DFT results

At the PBEsol+U level, MgCdZn2S4 in P3m1 shows an electron band mass of 0.19 m0.
At the r2SCAN level, sodium zinc orthosilicate in C222₁ shows an electron band mass of 0.43 m0.